First-principles data

At the B3LYP-D4/C-PCM level, the first intermediate in the cleavage of the Si–O bond of the SiO₂ cluster model Si(OSiH₃)(OH)F-OSiH₃ by HF in aqueous solution (3 further explicit waters, etchant at 1 mol/L, associative path; at this point: adduct) shows a Si-O bond distance (bond to the leaving group) of 1.662 Å. According to B3LYP-D4/C-PCM, the fourth transition state in the aqueous cleavage of the Si-O bond of SiF3-OSiH3 (a cluster model of SiO2) by OH⁻ (3 further explicit waters, etchant at 1 mol/L, associative path; at this point: Si-O breaks) has a Si-O bond distance (bond to the leaving group) of 2.313 Å and an imag. freq. (abs. value) of 76 cm^-1. At the B3LYP-D4/C-PCM level, the second intermediate in the aqueous cleavage of the Si-O bond of Si(OSiH3)3-OH (a cluster model of SiO2) by HF with acetic acid (3 further explicit waters, etchant at 1 mol/L, its parts already together, associative path; at this point: adduct) shows a Si-O bond distance (bond to the leaving group) of 1.883 Å, a Si–F distance to the incoming group of 1.722 Å and an entering group–reaction centre–leaving group bond angle of 178 degrees. According to B3LYP-D4/C-PCM, the intermediate in the aqueous cleavage of the Si-O bond of Si(OH)2-O in the ring Si(OH)2O(Si(OH)2O)3 (a cluster model of SiO2) by H3PO4 (3 further explicit waters, etchant at 1 mol/L, associative path; at this point: adduct) has a Si-O bond distance (bond to the leaving group) of 1.662 Å. According to ωB97X-D3(BJ), the gas-phase reaction Si(CH3)2(N(CH3)2)2 + Si(OH)2(OSiH3)2 → Si(CH3)2(N(CH3)2)(OSi(OH)(OSiH3)2) + HN(CH3)2 (second reactant: a molecular model of a geminal silanol; surface modeled: silica) has a d(Si–O) of the new bond in the first product of 1.65 Å, a Mayer bond index for the Si-O bond formed in the first product of 1.07, a partial charge on the reaction-site silicon of the first product (Hirshfeld) of 0.47 e, a distance between the newly bonded H and N atoms in the second product of 1.01 Å and a Mayer bond order of the second product's new hydrogen–nitrogen bond of 0.98. According to B3LYP-D4/C-PCM, the third transition state in the aqueous cleavage of the Si-O bond of SiH(OSiH3)2-OSiH3 (a cluster model of hydrogen silsesquioxane) by water (3 further explicit waters, in pure water, associative path; at this point: Si-O breaks and H transfer) has a Si-O bond distance (bond to the leaving group) of 1.899 Å and an imag. freq. (abs. value) of 539 cm^-1. According to B3LYP-D4/C-PCM, the fourth transition state in the aqueous cleavage of the Si-O bond of Si(OSiH3)2F-OSiH3 (a cluster model of SiO2) by water (helped by H2PO4⁻) (3 further explicit waters, etchant at 1 mol/L, associative path; at this point: Si-O breaks) has a Si-O bond distance (bond to the leaving group) of 2.263 Å and an imag. freq. (abs. value) of 120 cm^-1. At the B3LYP-D4/C-PCM level, the second intermediate in the aqueous cleavage of the Si-O bond of Si(CH2Cl)(OH)2-OSiH3 (a cluster model of a low-k film or a silane's monolayer) by water (3 further explicit waters, in pure water, associative path; at this point: adduct) shows a Si-O bond distance (bond to the leaving group) of 1.952 Å. According to B3LYP-D4/C-PCM, the third transition state in the aqueous cleavage of the Si-O bond of Si(OSiH3)2(OH)-OSiH3 (a cluster model of SiO2) by water (helped by H2PO4⁻) (3 further explicit waters, etchant at 1 mol/L, associative path; at this point: H transfer) has a Si-O bond distance (bond to the leaving group) of 1.895 Å and an imag. freq. (abs. value) of 431 cm^-1. At the B3LYP-D4/C-PCM level, aqueous SiF3-OH (before any attack on the bond shown by the dash) shows a Si-O bond distance (bond to the leaving group) of 1.594 Å. According to B3LYP-D4/C-PCM, the fourth transition state in the aqueous cleavage of the Si-O bond of Si(OH)3-OGa(OH)2(H2O) (a cluster model of a silicate of Ga) by HF with H3O⁺ (3 further explicit waters, etchant at 1 mol/L, its parts already together, associative path; at this point: H transfer) has a Si-O bond distance (bond to the leaving group) of 1.821 Å and an imag. freq. (abs. value) of 546 cm^-1. According to B3LYP-D4/C-PCM, the third transition state in the aqueous cleavage of the Si-O bond of SiF3-OSO2OH (a cluster model of SiO2 in sulfuric acid) by water (3 further explicit waters, in pure water, associative path; at this point: Si-O breaks) has a Si-O bond distance (bond to the leaving group) of 2.174 Å and an imag. freq. (abs. value) of 120 cm^-1.